DFT results

Q: What does r2SCAN give for the (11-20) surface of LaScP2 (space group R-3m) (11.9 Å thick film)?
A: The electron work function is 3.65 eV.

Q: What does HSE06 give for the (111) surface of Ba2Sr6Au (space group Fm-3m) (7.0 Å thick film) (remark: doubtful: it includes the strain energy of another functional's geometry)?
A: The surface energy γ is 0.30 J m⁻².

Task: estimate the LDA result for BaAg2SiSTe3 (space group P1).
Answer: calculated largest spacing between adjacent energy levels near the Fermi level 0.519 eV and calculated E_LUMO − E_HOMO 0.519 eV

Q: What does SevenNet-l3i5+D3(BJ) (machine-learned potential) give for SnP2O6F2 (space group P-3)?
A: The B_0 is 22 GPa.

Q: What does OFR2 give for Ta4TiC5 (space group Immm)?
A: The calculated E_g is 0.00 eV.

Q: What does r2SCAN give for discandium carbide (space group P-3m1)?
A: The density of electronic states g(E) within roughly 0.4 eV on either side of the Fermi level is 0.736 states/eV per atom.

Task: estimate the PBEsol result for a neutral Ag-on-Au antisite (site 3 of 4) in Au9Ag2Sn (space group P4/mmm) (supercell size: 24 atoms).
Answer: density of electronic states g(E) within roughly 0.4 eV on either side of the Fermi level 0.338 states/eV per atom

Task: estimate the PBEsol result for a (11-20) film of CeAgGe (about 9 Å thick, with Nd for the outermost Ce).
Answer: calculated E_g 0.00 eV

Q: What does HSE06 give for a neutral missing O atom (next to 2 In and 1 W) in InGaWO6 (space group P-42_1m) (supercell size: 36 atoms)?
A: The calculated largest spacing between adjacent energy levels near the Fermi level is 1.940 eV and the calculated E_LUMO − E_HOMO is 1.940 eV.

Q: What does SOGGA give for SrLiBiTe3 (space group P21/m)?
A: The cell volume per atom is 31.3 Å3/atom.

Task: estimate the HSE12s result for the (11-20) surface of CdAlSbSe (space group R3m) (15.2 Å thick film).
Answer: calculated E_g 1.72 eV

Task: estimate the LDA result for the (100) surface of sodium aluminum iodide (space group I-4) (10.7 Å thick film) (remark: doubtful: it includes the strain energy of another functional's geometry).
Answer: surface energy γ 0.05 J m⁻²